{"compound": "Sr23CuW7ReO48", "space_group": "P1, No. 1", "method": "r2SCANh", "V/N [Å³/atom]": 14.7}
{"compound": "Pb7SnTe8", "space_group": "P-1, No. 2", "method": "evGW0", "calculated band gap Eg [eV]": 0.97}
{"compound": "ordered In0.5Al0.5N", "space_group": "Pna21, No. 33", "method": "DFT-r2SCAN", "V/N [Å³/atom]": 12.7}
{"compound": "CaGeWO6", "space_group": "Pna21, No. 33", "method": "TASK", "TASK-calculated energy separation between the lowest direct gap and the fundamental gap [eV]": 0.11}
{"compound": "CdInAlGeN4", "space_group": "Pc, No. 7", "method": "G0W0 with spin-orbit coupling", "calculated band gap Eg [eV]": 2.71}
{"compound": "Rb4NaSnWO3F9", "space_group": "R3m, No. 160", "method": "DFT-r2SCAN", "bulk modulus B [GPa]": 31}
{"compound": "Tl3VO4(103) slab", "space_group": "I-42m, No. 121", "method": "DFT-r2SCAN", "remark": "perhaps lowered by a distortion", "specific surface energy [J m-2]": 0.05}
{"compound": "Li31MnO8Cl16", "space_group": "P4mm, No. 99", "method": "DFT-r2SCAN", "magnetization M [Bohr magnetons per atom]": 0.11}
{"compound": "ZnAlSe2", "space_group": "P-3m1", "method": "r2SCAN+rVV10", "magnetization M [Bohr magnetons per atom]": 0.00}
{"compound": "Zn3(OH)2S2", "space_group": "Fdd2", "method": "r2SCAN+rVV10", "magnetization M [Bohr magnetons per atom]": 0.00}
{"compound": "PbSc2Se4", "space_group": "Pnma, No. 62", "method": "DD-r2SCANH with spin-orbit coupling", "calculated band gap Eg [eV]": 1.83}
{"compound": "Th4C3N", "space_group": "R-3m, No. 166", "method": "DFT-r2SCAN", "ρ [g/cc]": 10.69, "formation energy ΔEcp relative to the most competing phases [meV/atom]": 3, "cohesive energy per atom [eV per atom]": 7.19, "density of states at the Fermi energy [per eV per atom]": 0.31}
{"compound": "Mg2CdB30C6N24", "space_group": "P-3", "method": "DFT-r2SCAN", "magnetization M [Bohr magnetons per atom]": 0.00}
{"compound": "CoMnO4", "space_group": "C2/c, No. 15", "method": "r2SCAN+U", "formation energy per atom [eV per atom]": -1.27}
{"compound": "PbVO4", "space_group": "C2/c, No. 15", "method": "r2SCAN+U", "bulk modulus B [GPa]": 57}
{"compound": "FeGa2", "space_group": "P4/mmm, No. 123", "method": "DFT-r2SCAN", "V/N [Å³/atom]": 15.6}
{"compound": "Fe8SnSe18", "space_group": "P-1, No. 2", "method": "DFT-HSE06", "calculated band gap Eg [eV]": 0.67}
{"compound": "CuHgZnAlTe4", "space_group": "Pc, No. 7", "method": "r2SCAN+rVV10", "shear modulus [GPa]": 22, "Young's modulus E [GPa]": 58}
{"compound": "Hf24ZrSi7O64", "space_group": "P-42m", "method": "DFT-r2SCAN", "ρ [g/cc]": 9.12, "formation energy ΔEcp relative to the most competing phases [meV/atom]": 65, "cohesive energy per atom [eV per atom]": 7.49}
{"compound": "ordered Cs0.25Rb0.75VF3", "space_group": "P63/mmc, No. 194", "method": "DFT-HSE06", "calculated Eg^dir [eV]": 3.66, "ρ [g/cc]": 4.06, "formation energy ΔEcp relative to the most competing phases [meV/atom]": 31}
{"compound": "SrPd2Bi2(112) slab", "space_group": "P4/nmm, No. 129", "method": "DFT-r2SCAN", "work function Φ [eV]": 3.84}
{"compound": "NaBiTiO4", "space_group": "P2/c", "system": "(100) surface", "method": "HSE06, as a correction to r2SCAN+rVV10", "ionisation potential at the HSE06 level [eV]": 5.67, "depth of the HSE06 conduction band minimum below the vacuum level [eV]": 2.13}
{"compound": "CsTaF6", "space_group": "R-3, No. 148", "method": "DFT-r2SCAN", "V/N [Å³/atom]": 18.2}
{"compound": "LaAuSn", "space_group": "F-43m, No. 216", "method": "DFT-HSE06", "calculated Eg^dir [eV]": 0.84, "calculated fundamental gap including spin–orbit effects [eV]": 0.16}
{"compound": "Sc2Si9C9O4", "space_group": "P3m1, No. 156", "method": "r2SCAN+rVV10", "formation energy per atom [eV per atom]": -1.17}
{"compound": "Na2LiSi3B3", "space_group": "P63/mcm", "method": "DFT-r2SCAN", "V/N [Å³/atom]": 15.2}
{"compound": "Ca7Al4Ge6(100) slab", "space_group": "C2/m, No. 12", "method": "DFT-r2SCAN", "specific surface energy [J m-2]": 0.55}
{"compound": "MoO3", "space_group": "P63cm", "method": "r2SCAN+U", "magnetization M [Bohr magnetons per atom]": 0.00}
{"compound": "Pt4AlGe3", "space_group": "Pm, No. 6", "method": "DFT-r2SCAN", "ρ [g/cc]": 13.18, "formation energy ΔEcp relative to the most competing phases [meV/atom]": -2, "cohesive energy per atom [eV per atom]": 5.38, "density of states at the Fermi energy [per eV per atom]": 0.22}
{"compound": "Ba3PoS2", "space_group": "P63/mmc, No. 194", "method": "DFT-HSE06", "calculated band gap Eg [eV]": 1.83}
{"compound": "PtW2N3", "space_group": "P-6m2, No. 187", "method": "DFT-r2SCAN", "bulk modulus B [GPa]": 340}
{"compound": "Pr2OBr2", "space_group": "P-4m2, No. 115", "method": "rev-vdW-DF2", "V/N [Å³/atom]": 23.9}